DFT results

At the strained cells' levels (r2SCAN, without spin-orbit coupling) level, Lu2TeO6 [P42/mnm] shows an electrons' deformation potential of 6.9 eV. At the strained cells' levels (r2SCAN, without spin-orbit coupling) level, Ca2GeO4 [Pnma] shows an electrons' deformation potential of 1.6 eV. According to strained cells' levels (r2SCAN, without spin-orbit coupling), AgBi2Se3Cl [C2/m] (temperature: 900, bands: hse06, carriers: electrons, doping: 19) has an electrons' deformation potential of 1.8 eV. At the strained cells' levels (r2SCAN, without spin-orbit coupling) level, Ru2SeS3 [R-3] (temperature: 600, bands: hse06, carriers: electrons, doping: 19) shows an electrons' deformation potential of 0.5 eV. At the strained cells' levels (r2SCAN, without spin-orbit coupling) level, Sr3AlO4F [I4/mcm] shows an electrons' deformation potential of 6.1 eV. At the strained cells' levels (r2SCAN, without spin-orbit coupling) level, As2Te2Se [R-3m] shows an electrons' deformation potential of 4.5 eV. At the strained cells' levels (r2SCAN, without spin-orbit coupling) level, pyroxene-type BiGaO3 shows an electrons' deformation potential of 1.4 eV. According to strained cells' levels (r2SCAN, without spin-orbit coupling), Ca3Cu2(AsO4)4 [P1] has an electrons' deformation potential of 1.0 eV. According to strained cells' levels (r2SCAN, without spin-orbit coupling), chalcopyrite LiGaTe2 has an electrons' deformation potential of 1.0 eV. At the strained cells' levels (r2SCAN, without spin-orbit coupling) level, MgCd4Se5 [I-4] shows an electrons' deformation potential of 3.8 eV. According to strained cells' levels (r2SCAN, without spin-orbit coupling), AsSe2 [C2] has an electrons' deformation potential of 1.2 eV. According to strained cells' levels (r2SCAN, without spin-orbit coupling), chalcopyrite MgSnP2 has an electrons' deformation potential of 2.3 eV. At the strained cells' levels (r2SCAN, without spin-orbit coupling) level, ordered AgIn0.5Al0.5Se2 [I-4] shows an electrons' deformation potential of 4.5 eV. According to strained cells' levels (r2SCAN, without spin-orbit coupling), K2CuTaSe4 [Fddd] has an electrons' deformation potential of 0.6 eV. According to strained cells' levels (r2SCAN, without spin-orbit coupling), Mg2Ge2As3P [C2] has an electrons' deformation potential of 4.5 eV. At the strained cells' levels (r2SCAN, without spin-orbit coupling) level, ordered Mg0.4Hg0.2Zn0.4Se [C2] (temperature: 900, bands: hse06, carriers: electrons, doping: 19) shows an electrons' deformation potential of 4.3 eV. According to strained cells' levels (r2SCAN, without spin-orbit coupling), ordered Cd0.8Zn0.2Se [R3m] has an electrons' deformation potential of 4.5 eV. At the strained cells' levels (r2SCAN, without spin-orbit coupling) level, PbSiO3 [R-3] shows an electrons' deformation potential of 3.7 eV. At the strained cells' levels (r2SCAN, without spin-orbit coupling) level, ordered GaSb0.5P0.5 [I-42d] (temperature: 300, bands: hse06, carriers: electrons, doping: 19) shows an electrons' deformation potential of 5.4 eV. According to strained cells' levels (r2SCAN, without spin-orbit coupling), As2Se2S [C2/m] has an electrons' deformation potential of 4.3 eV. According to strained cells' levels (r2SCAN, without spin-orbit coupling), LiCd2InTe4 [I-42m] has an electrons' deformation potential of 3.9 eV. According to strained cells' levels (r2SCAN, without spin-orbit coupling), CdBe4Te5 [I-4] (temperature: 900, bands: hse06, carriers: electrons, doping: 19) has an electrons' deformation potential of 2.2 eV. According to strained cells' levels (r2SCAN, without spin-orbit coupling), Ba5OS4 [I4] has an electrons' deformation potential of 3.3 eV. According to strained cells' levels (r2SCAN, without spin-orbit coupling), Bi3InTe6 [R3m] has an electrons' deformation potential of 2.2 eV. According to strained cells' levels (r2SCAN, without spin-orbit coupling), Rb2SeS2 [Cmc21] has an electrons' deformation potential of 1.3 eV. According to strained cells' levels (r2SCAN, without spin-orbit coupling), BiGeTe3 [P-31m] (temperature: 600, bands: hse06, carriers: electrons, doping: 19) has an electrons' deformation potential of 3.9 eV. At the strained cells' levels (r2SCAN, without spin-orbit coupling) level, CdIn2S4 [Fd-3m] shows an electrons' deformation potential of 6.7 eV. According to strained cells' levels (r2SCAN, without spin-orbit coupling), YSb3S6 [P21/m] has an electrons' deformation potential of 2.6 eV. At the strained cells' levels (r2SCAN, without spin-orbit coupling) level, InAsSe [Pnma] shows an electrons' deformation potential of 3.1 eV. According to strained cells' levels (r2SCAN, without spin-orbit coupling), Zn2TaN3 [Cmc21] has an electrons' deformation potential of 1.1 eV. According to strained cells' levels (r2SCAN, without spin-orbit coupling), SbS2 [P21] has an electrons' deformation potential of 1.6 eV. At the strained cells' levels (r2SCAN, without spin-orbit coupling) level, K2SO3 [P-3m1] shows an electrons' deformation potential of 0.5 eV.